Calculated properties

| Compound | System | Theory | Remark | Result |
|---|---|---|---|---|
| interstitial O₂ in a-InGaZnO₄ (cooling rate 270 K/ps) | mean over sites next to voids | HSE06 | a learned potential made the glass; not checked against measurements; it may sooner change its charge at most sites; a lower hop is often missed; one hop doesn't show how mobile it is | lowest single-hop barrier (charge 0, O2 moves to another place) 1.60 eV |
| interstitial fluorine in amorphous Ga₂O₃ | site-averaged value | r²SCAN | a learned potential made the glass; not checked against measurements; a lower hop is often missed; one hop doesn't show how mobile it is | lowest single-hop barrier (charge -1, F moves to another place) 1.01 eV |
| H at an interstitial site in amorphous In-Sn-Zn oxide (In:Sn:Zn = 3:1:2 at. ratio) | site-averaged value | HSE06 | a learned potential made the glass; not checked against measurements | lowest single-hop barrier (charge +1, the proton moves to another O) 0.61 eV |
| O at an interstitial site in amorphous In-Ga-Zn oxide (In:Ga:Zn = 10:1:1 at. ratio) | site-averaged value | r²SCAN | a learned potential made the glass; not checked against measurements; it may sooner change its charge at most sites; a lower hop is often missed | lowest single-hop barrier (charge -2, the spare oxide ion moves on) 0.94 eV; lowest single-hop barrier (charge 0, the O-O bond passes to another pair of O) 1.05 eV |
| O vacancy with one H inside, in amorphous InSnO (cation ratio In:Sn = 1:1) | site-averaged value | HISS | a learned potential made the glass; not checked against measurements | lowest single-hop barrier (charge +1, from H on metal to a hydroxyl) 1.03 eV |
| interstitial Cl in amorphous In-Ga-Zn oxide (In:Ga:Zn = 4:1:1) | mean over sites | r²SCAN | a learned potential made the glass; not checked against measurements; a lower hop is often missed; one hop doesn't show how mobile it is | lowest single-hop barrier (charge -1, Cl moves to another place) 1.64 eV |
| H_i in a-In-Ge-O (In:Ge = 5:1) | averaged over 6 sites, each with 2 In neighbours | HSE06 | a learned potential made the glass; not checked against measurements; in r2SCAN it would probably ionise first at some sites | lowest single-hop barrier (charge -1, H moves among the metals) 0.83 eV |
| F at an interstitial site in amorphous In-Ga-Zn oxide (In:Ga:Zn = 2:3:1 at. ratio) | site-averaged value | HISS | a learned potential made the glass; not checked against measurements; a lower hop is often missed; one hop doesn't show how mobile it is | lowest single-hop barrier (charge -1, F moves to another place) 1.12 eV |
| one F atom replacing one O atom in amorphous In-Ga-Zn oxide (In:Ga:Zn atomic ratio 3:2:1) | site-averaged value | r²SCAN | a learned potential made the glass; not checked against measurements; a lower hop is often missed; one hop doesn't show how mobile it is | lowest single-hop barrier (charge +1, F moves to another place) 1.47 eV |
| interstitial O in amorphous In-Ga oxide (In:Ga = 1:5) | mean over sites | r²SCAN | a learned potential made the glass; not checked against measurements; a lower hop is often missed | lowest single-hop barrier (charge -2, the spare oxide ion moves on) 0.84 eV |
| chlorine substituting for oxygen in amorphous gallium zinc oxide with Ga:Zn = 1:1 | site-averaged value | r²SCAN | a learned potential made the glass; not checked against measurements; a lower hop is often missed; one hop doesn't show how mobile it is | lowest single-hop barrier (charge +1, Cl moves to another place) 1.55 eV |
| H at an interstitial site in amorphous Al-Sn-Zn oxide (Al:Sn:Zn = 1:2:4 at. ratio) | site-averaged value | DD-PBE0 | a learned potential made the glass; not checked against measurements | lowest single-hop barrier (charge +1, the proton moves to another O) 0.64 eV |
| interstitial H in amorphous In-Si-Zn oxide (In:Si:Zn = 3:1:2) | mean over sites | HSE06 (relaxed in HSE06) | a learned potential made the glass; not checked against measurements; in r2SCAN it would probably ionise first at some sites | lowest single-hop barrier (charge -1, H moves among the metals) 0.85 eV |
| fluorine substituting for oxygen in amorphous indium zinc oxide with In:Zn = 1:2 | site-averaged value | DD-PBE0 | a learned potential made the glass; not checked against measurements; a lower hop is often missed; one hop doesn't show how mobile it is | lowest single-hop barrier (charge +1, F moves to another place) 1.19 eV |
| one Cl atom replacing one O atom in amorphous In-Ga-Zn oxide (In:Ga:Zn atomic ratio 5:1:6) | site-averaged value | HISS | a learned potential made the glass; not checked against measurements; a lower hop is often missed; one hop doesn't show how mobile it is; the sites that gave a value needn't be typical | lowest single-hop barrier (charge +1, Cl moves to another place) 1.60 eV |
| O vacancy with one H inside, in amorphous InSnO (cation ratio In:Sn = 5:1) | site-averaged value | HSE06 | a learned potential made the glass; not checked against measurements; in r2SCAN it would probably ionise first at most sites | lowest single-hop barrier (charge +1, H moves among the metals) 1.62 eV |
| an O vacancy in amorphous In-Si oxide (In:Si = 14:1) | mean over sites | DD-PBE0 | a learned potential made the glass; not checked against measurements; only 6 of 24 sites gave a value; in r2SCAN it would probably ionise first at most sites; a larger cell would probably lower r2SCAN's barrier at most sites | lowest single-hop barrier (charge 0, the vacancy moves) 1.54 eV |
| H at an interstitial site in amorphous In-W-Zn oxide (In:W:Zn = 3:1:2 at. ratio) | site-averaged value | r²SCAN | a learned potential made the glass; not checked against measurements; in r2SCAN it would probably ionise first at some sites | lowest single-hop barrier (charge -1, H moves among the metals) 0.89 eV |
| H_i in a-In-Ta-O (In:Ta = 5:1) | site-averaged value | HSE06 | a learned potential made the glass; not checked against measurements; in r2SCAN it would probably ionise first at most sites | lowest single-hop barrier (charge -1, H moves among the metals) 1.01 eV |
| interstitial H in amorphous In-Al-Zn oxide (In:Al:Zn = 3:1:2) | mean over sites | HSE06 | a learned potential made the glass; not checked against measurements | lowest single-hop barrier (charge +1, the proton moves to another O) 0.69 eV |
| H_i in a-In-W-O (In:W = 5:1) | site-averaged value | HSE06 | a learned potential made the glass; not checked against measurements; in r2SCAN it would probably ionise first at some sites | lowest single-hop barrier (charge -1, from H on metal to a hydroxyl) 1.00 eV; lowest single-hop barrier (charge -1, H moves among the metals) 0.65 eV |
| interstitial N₂ in a-InGaZnO with In:Ga:Zn = 3:1:2 | mean over sites next to voids | DD-PBE0 | a learned potential made the glass; not checked against measurements; a lower hop is often missed; one hop doesn't show how mobile it is | lowest single-hop barrier (charge 0, N2 moves to another place) 1.66 eV |
| H_i in a-Ga-Sn-O (Ga:Sn = 1:1) | site-averaged value | HISS | a learned potential made the glass; not checked against measurements; in r2SCAN it would probably ionise first at some sites | lowest single-hop barrier (charge -1, H moves among the metals) 1.32 eV |
| oxygen vacancy in 2:1:2 amorphous In-Ga-Zn oxide (In:Ga:Zn cation ratio) | O-site coordination 2 In + 1 Ga + 1 Zn, mean of 5 sites | HSE06 | a learned potential made the glass; not checked against measurements | lowest single-hop barrier (charge +2, the vacancy moves) 0.76 eV |